First-principles data

r²SCAN run on gallium arsenide (space group No. 216), substitutional O on the As site at the As-core 30° Shockley partial, Burgers vector 1/6⟨112⟩, line along ⟨110⟩, glide plane (111), core structure: glide set, with its core atoms paired along the line, one defect per 16.0 Å of line (remark: not checked against measurements) finished: +1/-1 charge-state transition energy in the bulk crystal, away from the dislocation, referenced to the bulk valence band edge = 0.71 eV
r²SCAN run on silicon carbide (space group No. 186), C vacancy in the core of the C-core 30° partial of Shockley type on the basal plane, 4H polytype, Burgers vector 1/3⟨1-100⟩, line along ⟨11-20⟩, glide plane (0001), core structure: glide set, with its core atoms paired along the line, one defect per 12.3 Å of line (remark: not checked against measurements) finished: +1/0 charge-state transition energy at the dislocation core, referenced to the bulk valence band edge = 0.90 eV, +2/+1 charge-state transition energy in the bulk crystal, away from the dislocation, referenced to the bulk valence band edge = 1.23 eV, +1/0 charge-state transition energy in the bulk crystal, away from the dislocation, referenced to the bulk valence band edge = 1.44 eV, 0/-1 charge-state transition energy in the bulk crystal, away from the dislocation, referenced to the bulk valence band edge = 2.24 eV, -1/-2 charge-state transition energy in the bulk crystal, away from the dislocation, referenced to the bulk valence band edge = 2.36 eV
r²SCAN run on silicon (space group No. 227), interstitial Cr in the core of the full 60° dislocation, Burgers vector 1/2⟨110⟩, line along ⟨110⟩, glide plane (111), core structure: glide set, with a 5/7 ring and its core atoms paired along the line, one defect per 15.4 Å of line (remark: not checked against measurements) finished: +1/0 charge-state transition energy in the bulk crystal, away from the dislocation, referenced to the bulk valence band edge = 0.71 eV